According to r2SCAN meta-GGA, the lithium europium nitride LiEu₂N in R3̄m has an average volume per atom of 25.3 Å3/atom.
According to r²SCAN+rVV10, Cs2Mn4Sb3H in Amm2 has a transport spin polarization for the optimal current direction of 0.0 %, a maximum altermagnetic spin splitting of 0.00 eV, an average altermagnetic (AM) splitting of opposite-spin bands of 0.000 eV and an E(lowest non-altermagnetic order) − E(lowest altermagnetic order) of -0.5 meV per magnetic atom.
At the r2SCAN meta-GGA level, the sodium magnesium hydride NaMgH₃ in Pnma shows a magnetic moment per atom of 0.00 μ_B/atom.
According to r²SCAN+rVV10, Cs2NaGaBr6 in Fm-3m has an E_f of -1.58 eV/atom.
According to an optimally tuned hybrid with spin-orbit coupling, BaBe₂(BO₃)₂ in Fddd has a calculated band-gap energy of 9.15 eV.
At the r²SCAN+rVV10 level, CoMnO₃(OH) in Pm shows an average volume per atom of 7.8 Å3/atom.
According to r2SCAN meta-GGA, IrPSe in P213 has a modulus of rigidity (G) of 125 GPa and a Young's modulus of elasticity of 306 GPa.
At the HSE06 hybrid DFT level, Ru₃As₂P₄ in Pnnm shows a calculated band-gap energy of 0.99 eV.